optB88-vdW run on Au₂In (Fd3̄m) finished: density of states within about 0.2 eV of the Fermi level = 0.479 states/eV per atom
r2SCAN+SOC run on Ti2Ru3IrAl2 (I-4m2) finished: density of states within about 0.2 eV of the Fermi level = 0.480 states/eV per atom
r2SCAN+SOC run on PdPtH₆ (R3̄), +1.6% biaxial strain in the (10-10) plane, other dimensions held finished: density of states within about 0.2 eV of the Fermi level = 0.127 states/eV per atom, energy relative to the unstrained cell = 1.193 meV/atom, mean in-plane stress, positive in tension = 1.410 GPa
DFT-r2SCAN run on ordered Zr₀.₅Ti₀.₅AgCuIn (P4̄m2), on the lattice of ZrTiPd2Cu2In2 finished: density of states within about 0.2 eV of the Fermi level = 0.420 states/eV per atom
WC run on Cu₅Sb (C2/m) finished: density of states within about 0.2 eV of the Fermi level = 0.279 states/eV per atom
PBEsol+D3 run on Bi₂O₂Te (I4/mmm), +0.8% biaxial strain in the (110) plane finished: density of states within about 0.2 eV of the Fermi level = 0.072 states/eV per atom
LDA (VWN) run on MgZrCo (Cmcm), at 6 GPa finished: density of states within about 0.2 eV of the Fermi level = 0.681 states/eV per atom
DFT-PBEsol run on Cu₂HgPbSe₂Te₂ (Fmm2) finished: density of states within about 0.2 eV of the Fermi level = 0.325 states/eV per atom, shear modulus (Hill average) = 15.67 GPa, Young's modulus (Hill average) = 42.80 GPa, Poisson's ratio (Hill average) = 0.366, longitudinal speed of sound in a polycrystal = 3.220 km/s, transverse speed of sound in a polycrystal = 1.481 km/s
DFT-HSE06 run on V2IrC (R3m), +0.5% uniaxial strain along [11-20] finished: density of states within about 0.2 eV of the Fermi level = 0.245 states/eV per atom, mean Fermi velocity = 5.037 10⁵ m/s, energy relative to the unstrained cell = 0.414 meV/atom, uniaxial stress, positive in tension = 2.369 GPa
DFT-r2SCAN run on Pd₄Se (P4̄2₁c) finished: density of states within about 0.2 eV of the Fermi level = 0.459 states/eV per atom
TM run on Ti₄CN₂O (P2/m) finished: density of states within about 0.2 eV of the Fermi level = 0.375 states/eV per atom
MS1 run on Ga (Cmcm) finished: density of states within about 0.2 eV of the Fermi level = 0.353 states/eV per atom, mean Fermi velocity = 14.16 10⁵ m/s
MS2 run on CaPtGa (P6₃/mmc) finished: density of states within about 0.2 eV of the Fermi level = 0.605 states/eV per atom
HSEsol run on MgIr₂Al₃ (P4/mmm) finished: density of states within about 0.2 eV of the Fermi level = 0.238 states/eV per atom
DFT-HSE06 run on Y₂SiSe (P4/mmm), on the lattice of Sc2SiSe finished: density of states within about 0.2 eV of the Fermi level = 0.155 states/eV per atom, mean Fermi velocity = 7.316 10⁵ m/s
DFT (LDA) run on Hf₂ZrMoN₄ (Pmmm) finished: density of states within about 0.2 eV of the Fermi level = 0.407 states/eV per atom